First-principles data

[r2SCAN] ordered Mg₀.₇₅Zn₀.₂₅O (No. 156), uniaxially strained by +2% along [0001]: avg. transverse strain ε_T = -0.508 %
[r2SCAN] Na2LiRhCl6 (R3), +1.6% uniaxial strain along [0001]: avg. transverse strain ε_T = -0.214 %